Compound & Space group & Theory & Transverse speed of sound in a polycrystal [km/s] & Elastic Debye temperature [K] \\
\hline
RbKMg$_2$BiSb & Imm2, #44 & PET-OMAD-S (machine-learned potential) & 1.722 & 177.2 \\
MoRuIrO$_6$ & P3m1, #156 & PBEsol & 3.223 & 509.2 \\
MnPt$_4$Co$_2$Ni$_2$ & Immm, #71 & SevenNet-0 (machine-learned potential) & 1.847 & 261.8 \\
Nb$_3$V$_3$CoRh & R3, #146 & HISS & 3.474 & 473.3 \\
Zn$_6$Se$_4$TeS & C222, #21 & r²SCAN & 2.417 & 283.0 \\
TaTi$_2$O$_6$ & P-31m, #162 & PBEsol & 4.097 & 621.8 \\
Ca$_2$Li$_8$As$_3$P & Pm, #6 & PET-OMat-S (machine-learned potential) & 3.635 & 456.7 \\
TiNbCo2Pt2Al2 & C222 & MACE-MPA-0 (machine-learned potential) & 2.569 & 355.0 \\